Calculated properties

At the B2GP-PLYP-D3(BJ)//ωB97X-D3(BJ) level, the gas-phase dissociation BiBr3 → BiBr2 + Br (remark: not checked against measurements) shows a bond dissociation energy at 0 K of 2.56 eV.

At the r2SCAN meta-GGA level, interstitial H in amorphous In-Ga-Zn oxide (In:Ga:Zn = 10:1:1) (177-atom sample no. 5) (remark: a learned potential made the glass; not checked against measurements) shows a mean energy over all O sites, relative to the most stable form found (charge +1) of 0.83 eV and a standard deviation of the energy over all O sites (charge +1) of 0.40 eV.

At the a mean-field microkinetic model on optB88-vdW//rev-vdW-DF2 (worse than guessing on published processes) level, molybdenum thermal ALD on the Mo(321) surface by alternating Mo(C₆H₆)₂ and HCOOH pulses (doses: 10 Pa for 2 s then 100 Pa for 10 s, with 5 s purges) (remark: this model missed its lab check; every site acts as a step edge in the model; the precursor already loosens a ligand as it lands; the model has no sink for the precursor's carbon, so any that stays limits growth; saturation is unsure, as dense layers rebuild the surface; no growth of Mo, with solid C favoured; that may be false, as this functional puts deposition too far uphill) shows a net Mo growth per cycle (100 °C) of 0.00 atoms/nm², a net Mo growth per cycle (200 °C) of 0.00 atoms/nm² and a net Mo growth per cycle (300 °C) of 0.00 atoms/nm².

At the DD-r²SCAN level, a nitrogen–vacancy defect pair (NP–VP) in zinc-blende GaP (in its lowest form at each charge) (remark: not checked against measurements) shows a transition level above valence band (+3/+1) of 0.17 eV, a pressure coefficient of the transition level's height above the valence band (+3/+1) of -82 meV/GPa and a pressure coefficient of the transition level's depth below the conduction band (+3/+1) of 64 meV/GPa.

According to PBEsol + Boltzmann transport with a constant mean free path, B₄Lu (space group No. 127) (r2SCAN structure) (remark: the same calculation in r2SCAN missed its lab check; so anisotropic that a polycrystal's value can lie far from the mean) has an ordinary weak-field Hall coefficient at 295 K (negative if electron-like) (field along a) of -2.31 ×10⁻¹⁰ m³/C, an ordinary weak-field Hall coefficient at 295 K (negative if electron-like) (field along c) of -10.1 ×10⁻¹⁰ m³/C and an ordinary weak-field Hall coefficient at 295 K (negative if electron-like) (averaged over directions) of -4.90 ×10⁻¹⁰ m³/C.

According to r²SCAN+rVV10, the reaction SiH2Cl2(g) → SiHCl2* + H* (dissociative adsorption) at the two atoms of one dimer (bare Ge and bare Ge) on clean Ge(001)-2×1 with +1.5% in-plane biaxial strain (2.64 nm² cell) has a zero-point correction to the activation barrier (from the adsorbed state) of -0.04 eV, a zero-point correction to the transition-state energy (relative to the separated reactants) of -0.04 eV, a zero-point correction to the adsorption energy before reaction of 0.00 eV and a zero-point correction to the reaction energy (from the separated reactants to the product) of 0.00 eV.

According to PBE0-D3(BJ)/SMD//B3LYP-D4, the cleavage of the Si–O bond in the Sn silicate model cluster Si(OH)₃-OSn(OH)₃ by aqueous H₃PO₄ (3 further explicit waters, etchant at 1 mol/L, associative path) (remark: this method missed its lab check; includes the metal's uptake of water; the metal may hold too few waters; forms with a further bridge, which can be much lower, were left out) has a Gibbs energy of the fourth intermediate relative to the separated reactants (adduct, 25 °C) of 20.3 kJ/mol and a Gibbs energy of the product complex relative to the separated reactants (25 °C) of -32.7 kJ/mol.

According to r²SCAN+rVV10, Si-doped t-ZrO₂ (P42/nmc, 6.25% Si on cation sites) (clamped to the polar phase's (111) plane at -1% biaxial strain, in its own lowest orientation, one quasi-random Zr30Si2O64 cell) (remark: not checked against measurements) has a shortest edge of the pseudocubic cell of 5.057 Å, a middle edge of the pseudocubic cell of 5.061 Å and a longest edge of the pseudocubic cell of 5.245 Å.

According to HSE06 hybrid DFT, Au₂Sc₂Sn (space group No. 127) (r2SCAN structure) has a ballistic conductance per area (across the (001) plane) of 0.627 ×10¹⁵ S/m², a ballistic conductance per area (across the (100) plane) of 0.209 ×10¹⁵ S/m², a ballistic conductance per area (across the (110) plane) of 0.204 ×10¹⁵ S/m², a ballistic conductance per area (across the (101) plane) of 0.589 ×10¹⁵ S/m² and a ballistic conductance per area (across the (111) plane) of 0.558 ×10¹⁵ S/m².

According to HSE06 on r²SCAN geometries, an In atom (neighbours O at 2.05, 2.10, 2.14, 2.25 and 2.29 Å; H at 1.97 Å; nearest metal Ga at 2.96 Å; 1.97 Å from the defect) at an O vacancy holding two H (charge 0; as two H on metals; the missing O was bonded to 3 In and 1 Zn; nearest metals Zn at 1.9 Å, In at 2.2 Å, In at 2.2 Å, In at 2.3 Å and Ga at 3.1 Å) in amorphous InGaZnO4 (cooled at 3 K/ps) (remark: such values missed their lab check, which had only other elements; a learned potential made the glass) has a quadrupole coupling C_Q of ¹¹⁵In of -163 MHz and a field-gradient asymmetry η of 0.31.

At the rev-vdW-DF2 level, the elementary step cyclo[CH(SiCl₃)CHCHCHCH]* → cyclo[CH(SiCl₂)CHCHCHCH]* + Cl* on the Co/Si-terminated CoSi(100) surface (remark: not checked against measurements) shows a reaction energy (each species adsorbed separately) of -1.14 eV.

At the harmonic transition-state theory on rev-vdW-DF2 level, the reaction Ta(CH3C(CH2)(CH3)N)* → Ta* + CH3C(CH2)(CH3)N* on N-terminated ε-TaN(10-11) (remark: this method missed its lab check on barriers) shows a log10 of the forward rate constant in s⁻¹ (200 °C) of 0.9, a log10 of the forward rate constant in s⁻¹ (300 °C) of 3.0, a log10 of the forward rate constant in s⁻¹ (400 °C) of 4.4 and a log10 of the backward rate constant in s⁻¹ (300 °C, per site at unit coverages) of 9.3.

According to DFT (PBEsol), TiSi₂ (Strukturbericht C54), (011) twin boundary, Zn on Si site (one solute atom per 1.13 nm², with a the shortest axis and c the longest) (remark: not checked against measurements) has a segregation energy from a substitutional site in bulk TiSi2 (negative if bound) (most stable site) of -0.20 eV.

According to HSE06-D3(BJ)//r²SCAN+rVV10 with a ωB97M-V cluster correction, the etch step (*O)2SiF2 + HF(g) + HF(g) → (*O)SiF3 + *OH + HF(g) (HF breaking the Si-O back bond, with a second HF as the proton's relay) on F-terminated α-quartz SiO₂(0001) (9.7 F/nm²) (1.44 nm² cell) (remark: not checked against measurements; a better way to the gas may need less) has a desorption energy of the gaseous product of 0.25 eV.

According to ωB97M-V//ωB97X-D3(BJ), the gas-phase dissociation Si(SiH3)F⁻ → Si(SiH3) + F⁻ (remark: not checked against measurements) has a dissociation energy at 0 K of 3.91 eV.

According to DD-PBE0 on HSE06 geometries, substitutional silicon on the hafnium site (SiHf) in HfO₂ (space group No. 29) (charge +1, spin 1/2, about C1 symmetry, nucleus: Si with 6 O at 1.78 to 1.87 Å, part of the defect, 1.78 Å from the atom with the most spin) (remark: the electron may be partly the host's own; the isotropic part lacks core polarization) has an isotropic ²⁹Si hyperfine coupling a of 31.2 MHz and an axial ²⁹Si hyperfine coupling b (A∥ = a + 2b) of -0.58 MHz.

According to r²SCAN+rVV10//rev-vdW-DF2, the reaction RhCp(CO)2* + H* → Rh(CO)2* + CpH* on Si-terminated MnP-type RhSi(011) (axes b < a < c) (remark: this method puts whole depositions too far uphill) has a reaction energy (each species adsorbed separately) of -1.47 eV.

At the HSE06 (relaxed in HSE06) + transition-state theory with r²SCAN prefactors level, hydrogen interstitial defect in amorphous In-Ga-Zn oxide of metal composition In:Ga:Zn = 2:1:2 (remark: a learned potential made the glass; the activation energy is too high, to judge by measurements) shows a standard deviation over samples of the activation energy of the defect's diffusivity (charge +1, 100 to 400 °C) of 0.20 eV.

According to r²SCAN+rVV10, monoclinic (P21/c) HfO2 with W on 6.25% of the cation sites and compensating vacancies on 3.12% of the cation sites (stress-free, one quasi-random Hf29W2O64 cell) has a density of 10.050 g/cm³ and an effective polar phonon frequency of 342 cm-1.

At the RPBE on r²SCAN geometries level, the γ-line for a rigid shift of 1/2[1-10] on the (110) plane of Al₂Au (space group No. 225) (between atomic planes 2.13 Å apart) (remark: not checked against measurements) shows a unstable stacking fault energy (relaxed only along the normal) of 1117 mJ/m².

According to transition-state theory on r²SCAN+rVV10, trimethylaluminium adsorbed on a full inhibitor layer of (dimethylamino)trimethylsilane (bound by SiMe3(NMe2) → SiC5H14N* + ½ H2; 2.0 per nm²), less one molecule per cell, on clean W(110) (1.48 nm² cell, gas at 10 Pa) (remark: not checked against measurements; with estimated vibrations) has a log10 of the equilibrium fractional coverage by the intact molecule, ignoring reactions (250 °C) of 0.0.

According to RPBE on rescaled rev-vdW-DF2 geometries, Sn substituting for one Ru atom 2.3 Å beneath the stepped Ru(10-15) surface (remark: the same calculation in rev-vdW-DF2 missed its lab check on pure metals) has a substitution energy (Sn taken from solid α-Sn, Ru returned to solid Ru) of 0.63 eV and a segregation energy (from the like site 3.9 Å deep, negative if this site is favored) of -0.07 eV.

According to scalar-relativistic r²SCAN, an isolated H⁰–Ba⁰ atom pair (lowest electronic state found, spin-unrestricted) has an expectation value of S² (0.05 Å apart) of 3.75, an expectation value of S² (0.07 Å apart) of 3.75, an expectation value of S² (0.1 Å apart) of 1.05, an expectation value of S² (0.125 Å apart) of 1.04, an expectation value of S² (0.15 Å apart) of 1.04 and an expectation value of S² (0.2 Å apart) of 0.83.

According to ωB97M-V/SMD//B3LYP-D4, the third transition state in the aqueous oxidation of the Si-Si bond of SiH2-SiH2 in the ring SiH2(SiH2)3 (a cluster model of amorphous silicon) by HO2⁻ (3 further explicit waters, etchant at 1 mol/L, multistep oxidation; at this point: Si-O forms and O-O breaks) has an intrinsic atomic orbital charge on the central Si of -0.28 e, an intrinsic atomic orbital charge on the leaving Si of 0.84 e and a Si-O Wiberg bond order (forming bond) of 0.14.

At the RPBE//r²SCAN+rVV10 level, the reaction Zn* + 2 F* + CH3OH(g) → Zn vacancy + ZnF(OCH3)(g) + HF(g) at a top Zn atom (originally bonded to 5 F) on (110) ZnF₂ (1.65 nm² cell) (remark: r2SCAN+rVV10 missed its lab check on which materials etch) shows an overall reaction energy per atom removed of 2.21 eV.

According to rev-vdW-DF2, a bilayer of α-In2Se3-type Ga2Se3 (fourfold side down) on α-In2Se3-type Ga2Se3 (fourfold side up) sliding from AcBbA BaAcB to AcBbA CbBaC stacking (sites lettered from the bottom, anions in capitals) (remark: not checked against measurements; sensitive to the choice of valence shells; a change to the β form may be easier than sliding) has a sliding barrier (out of AcBbA CbBaC stacking) of 19.00 meV per unit cell, a sliding barrier per area (out of AcBbA CbBaC stacking) of 1.513 meV/Å² and a sliding barrier (out of AcBbA BaAcB stacking) of 12.57 meV per unit cell.

At the DFT (PBEsol) level, rutile TiO2 with 1 Al for Ti and 1 Sb for Ti in 16 formula units (lowest arrangement found, stress-free, space group Fmm2, the ideal rutile cell's axes a ≤ b, single domain at 0 K and fixed strain) (remark: the same calculation in r2SCAN+rVV10 missed its lab check; the cell is polar, so this may be a frozen ferroelectric's response; undoped rutile TiO2 comes out much too soft) shows a permittivity between fields of ±1 MV/cm (along c) of 289, a polarization induced by 1 MV/cm (along c, in the stiffer sense) of 23.66 μC/cm², an energy density stored at 1 MV/cm (along c, in the stiffer sense) of 8.64 J/cm³, a polarization induced by 1 MV/cm (along c, in the softer sense) of 27.37 μC/cm² and an energy density stored at 1 MV/cm (along c, in the softer sense) of 10.05 J/cm³.

At the r²SCAN+rVV10 level, a surface Si atom (bonded to 3 Co and 2 Si, and to Al of the adsorbate; level with the adsorbate-free surface's top heavy atom; one of 3 alike) beside reacted AlHMe2 (split into CH3Al (on Co and Si), H (on Co and Si) and CH3 (on Si)) on bare CoSi2(111), ending in a Si-Co-Si trilayer (coverage 0.91 per nm²) (remark: other products may be lower) shows a shortest bond length Si-Co of 2.18 Å, a longest bond length Si-Co of 2.27 Å, a shortest bond length Si-Si of 2.51 Å, a longest bond length Si-Si of 2.58 Å and a bond length Si-Al (to the adsorbate) of 2.57 Å.

According to rev-vdW-DF2, CH3CCH adsorbed on Al-terminated Al3Ti(110) (remark: this method missed its lab check on binding energies) has a harmonic free energy of adsorption at 10 Pa (200 °C) of -0.77 eV, a harmonic free energy of adsorption at 10 Pa (300 °C) of -0.50 eV and a harmonic free energy of adsorption at 10 Pa (400 °C) of -0.23 eV.

At the r²SCAN ΔSCF on HSE06 geometries level, a Si atom (bonded to 2 O at 1.61 to 1.65 Å and 2 C at 1.89 to 2.10 Å; 1.4 Å from the defect's centre; 0.5 Å into the amorphous SiO2 from the interface) at an O vacancy (charge 0; 0.6 Å into the amorphous SiO2 from the interface) in a stack of SiO2 on 4H-SiC(11-20) (remark: atoms' shifts narrowly missed their lab check; one small model of the interface; the frozen core made Si's shifts 12% too large in test molecules; includes this model's interface dipole) shows a core-level Si 2p binding-energy shift (relative to the mean line inside the 4H-SiC without the defect) of 1.71 eV.

According to rev-vdW-DF2//r²SCAN+rVV10, initially bare GaN(10-10), after adsorbing 3.0 HF per nm² (0.99 nm² cell) has a shift of the vacuum level from the unmodified surface (against the potential deep in the slab) of 1.10 eV.

According to r²SCAN+rVV10, the Cu_2 cluster on H-terminated 4H-SiC(0001) (one H per top-layer Si atom) (lowest heaped or upright form) has a shortest Cu-Cu distance within the cluster of 2.22 Å, a shortest distance to a surface H atom of 1.78 Å, a net Bader charge on the cluster of 0.01 e, a net Hirshfeld spin moment on the cluster of 0.0 μB and an adhesion energy against the free cluster frozen in this shape (positive if bound) of 1.04 eV.